r2SCAN meta-GGA run on SrCaAuZn (#38) finished: absorption of a small sphere in water (400 to 700 nm) = 42 μm²/μm³, absorption of a small sphere in water (700 to 1350 nm) = 5.2 μm²/μm³
r2SCAN meta-GGA run on LiY2AlO (P4/mmm) finished: absorption of a small sphere in water (400 to 700 nm) = 19 μm²/μm³, absorption of a small sphere in water (700 to 1350 nm) = 5.8 μm²/μm³
r2SCAN meta-GGA run on Ba2Pd5Sn4 (Fmmm) finished: absorption of a small sphere in water (400 to 700 nm) = 23 μm²/μm³, absorption of a small sphere in water (700 to 1350 nm) = 8.3 μm²/μm³
r2SCAN meta-GGA run on LiAg3Cl6 (#65) finished: absorption of a small sphere in water (400 to 700 nm) = 16 μm²/μm³, absorption of a small sphere in water (700 to 1350 nm) = 17 μm²/μm³
r2SCAN meta-GGA run on MgCu2Ge (#63) finished: absorption of a small sphere in water (400 to 700 nm) = 19 μm²/μm³, absorption of a small sphere in water (700 to 1350 nm) = 4.9 μm²/μm³
r2SCAN meta-GGA run on Co3Ir (#139) finished: absorption of a small sphere in water (400 to 700 nm) = 12 μm²/μm³, absorption of a small sphere in water (700 to 1350 nm) = 3.9 μm²/μm³
r2SCAN meta-GGA run on ScRhCuGa (F-43m) finished: absorption of a small sphere in water (400 to 700 nm) = 17 μm²/μm³, absorption of a small sphere in water (700 to 1350 nm) = 7.8 μm²/μm³
r2SCAN meta-GGA run on Sc5GeSe5 (#12) finished: absorption of a small sphere in water (400 to 700 nm) = 11 μm²/μm³, absorption of a small sphere in water (700 to 1350 nm) = 4.8 μm²/μm³
r2SCAN meta-GGA run on Ca2Rh3Bi (#166) finished: absorption of a small sphere in water (400 to 700 nm) = 25 μm²/μm³, absorption of a small sphere in water (700 to 1350 nm) = 4.3 μm²/μm³
r2SCAN meta-GGA run on NbAuZn (#107) finished: absorption of a small sphere in water (400 to 700 nm) = 15 μm²/μm³, absorption of a small sphere in water (700 to 1350 nm) = 5.3 μm²/μm³
r2SCAN meta-GGA run on Ru2IrGa4 (#139) finished: absorption of a small sphere in water (400 to 700 nm) = 16 μm²/μm³, absorption of a small sphere in water (700 to 1350 nm) = 4.7 μm²/μm³
r2SCAN+rVV10 run on Sr2La4As3O2 (#139) finished: absorption of a small sphere in water (400 to 700 nm) = 8.8 μm²/μm³, absorption of a small sphere in water (700 to 1350 nm) = 12 μm²/μm³
r2SCAN meta-GGA run on Y2B5 (P21/c) finished: absorption of a small sphere in water (400 to 700 nm) = 17 μm²/μm³, absorption of a small sphere in water (700 to 1350 nm) = 7.5 μm²/μm³
r2SCAN+rVV10 run on La6GeSb2S3 (#12) finished: absorption of a small sphere in water (400 to 700 nm) = 13 μm²/μm³, absorption of a small sphere in water (700 to 1350 nm) = 9.3 μm²/μm³
r2SCAN meta-GGA run on Ti4InBiN2 (P-6m2) finished: absorption of a small sphere in water (400 to 700 nm) = 17 μm²/μm³, absorption of a small sphere in water (700 to 1350 nm) = 4.6 μm²/μm³
r2SCAN+rVV10 run on Ba2Ag4SnSb3 (#115) finished: absorption of a small sphere in water (400 to 700 nm) = 15 μm²/μm³, absorption of a small sphere in water (700 to 1350 nm) = 9.3 μm²/μm³
r2SCAN+rVV10 run on LaY2ScAs4 (#10) finished: absorption of a small sphere in water (400 to 700 nm) = 12 μm²/μm³, absorption of a small sphere in water (700 to 1350 nm) = 4.3 μm²/μm³
r2SCAN meta-GGA run on RhAg4Zn5 (#123) finished: absorption of a small sphere in water (400 to 700 nm) = 25 μm²/μm³, absorption of a small sphere in water (700 to 1350 nm) = 2.2 μm²/μm³
r2SCAN meta-GGA run on Co5Ir (#189) finished: absorption of a small sphere in water (400 to 700 nm) = 9.1 μm²/μm³, absorption of a small sphere in water (700 to 1350 nm) = 3.1 μm²/μm³
r2SCAN+rVV10 run on Sr2GaBiSb (#59) finished: absorption of a small sphere in water (400 to 700 nm) = 16 μm²/μm³, absorption of a small sphere in water (700 to 1350 nm) = 5.7 μm²/μm³
r2SCAN meta-GGA run on YSc5Ru4 (P4/mmm) finished: absorption of a small sphere in water (400 to 700 nm) = 16 μm²/μm³, absorption of a small sphere in water (700 to 1350 nm) = 7.9 μm²/μm³
r2SCAN meta-GGA run on InGa6Sn (#38) finished: absorption of a small sphere in water (400 to 700 nm) = 4.4 μm²/μm³, absorption of a small sphere in water (700 to 1350 nm) = 1.1 μm²/μm³
r2SCAN+rVV10 run on Bi2AsSe (#166) finished: absorption of a small sphere in water (400 to 700 nm) = 5.6 μm²/μm³, absorption of a small sphere in water (700 to 1350 nm) = 2.3 μm²/μm³
r2SCAN meta-GGA run on TaPd6Cu (#123) finished: absorption of a small sphere in water (400 to 700 nm) = 9.9 μm²/μm³, absorption of a small sphere in water (700 to 1350 nm) = 3.3 μm²/μm³
r2SCAN meta-GGA run on La2Ru2GaSn (#8) finished: absorption of a small sphere in water (400 to 700 nm) = 14 μm²/μm³, absorption of a small sphere in water (700 to 1350 nm) = 5.8 μm²/μm³
r2SCAN meta-GGA run on ScTiRh2 (#123) finished: absorption of a small sphere in water (400 to 700 nm) = 14 μm²/μm³, absorption of a small sphere in water (700 to 1350 nm) = 6.8 μm²/μm³
r2SCAN meta-GGA run on Ir2PtZn8 (#65) finished: absorption of a small sphere in water (400 to 700 nm) = 20 μm²/μm³, absorption of a small sphere in water (700 to 1350 nm) = 4.4 μm²/μm³
r2SCAN meta-GGA run on CuAg6 (#12) finished: absorption of a small sphere in water (400 to 700 nm) = 45 μm²/μm³, absorption of a small sphere in water (700 to 1350 nm) = 0.43 μm²/μm³
r2SCAN meta-GGA run on La8Cu2Al (#12) finished: absorption of a small sphere in water (400 to 700 nm) = 17 μm²/μm³, absorption of a small sphere in water (700 to 1350 nm) = 3.7 μm²/μm³
r2SCAN meta-GGA run on Sr2RhPdGa4 (Amm2) finished: absorption of a small sphere in water (400 to 700 nm) = 28 μm²/μm³, absorption of a small sphere in water (700 to 1350 nm) = 5.4 μm²/μm³
r2SCAN meta-GGA run on VMnCo4Si2 (#166) finished: absorption of a small sphere in water (400 to 700 nm) = 6.5 μm²/μm³, absorption of a small sphere in water (700 to 1350 nm) = 3.5 μm²/μm³
r2SCAN meta-GGA run on Nb4InC3 (#194) finished: absorption of a small sphere in water (400 to 700 nm) = 10 μm²/μm³, absorption of a small sphere in water (700 to 1350 nm) = 2.7 μm²/μm³